bare (100) face of TiN, MoCl5 adsorbed on a full inhibitor layer of thiophene (bound by thiophene → C4H3S* + ½ H2; 3.9 per nm²), less one molecule per cell,, 1.78 nm² cell
functional: r2SCAN+rVV10
shortest distance from the molecule's Cl to the surface's Ti: 2.39 Å
shortest Mo–C distance between the molecule and an inhibitor (Mo in the molecule, C in the inhibitor): 2.14 Å
h(Mo) of the precursor above the uppermost heavy atom of the unperturbed layer: -0.9 Å
net Bader charge of the adsorbed molecule: -1.10 e

amorphous TiO2 with 4.1 OH per 100 Å² of surface, TiCl4 adsorbed on a full inhibitor layer of aniline (bound by aniline + OH* → C6H6N* + H2O; 2.7 per nm²), 1.46 nm² cell
functional: r2SCAN+rVV10
remark: one patch of a glass that a learned potential made
shortest distance from the molecule's Cl to the surface's Ti: 2.55 Å
shortest Ti–N distance between the molecule and an inhibitor (Ti in the molecule, N in the inhibitor): 2.18 Å
shortest distance from the molecule's Ti to the surface's O: 2.02 Å
h(Ti) of the precursor above the uppermost heavy atom of the unperturbed layer: -2.9 Å
net Bader charge of the adsorbed molecule: -0.21 e